Computed values

formula & symmetry & method & remark & highest-frequency Γ mode without LO–TO splitting [1/cm] \\
\hline
Sc4InBN6 & P3m1 & MACE-MPA-0 (machine-learned potential) & without LO-TO splitting & 1077 \\
Cd6TeS2Se3 & Cm & PET-OMAD-S (machine-learned potential) & without LO-TO splitting & 268 \\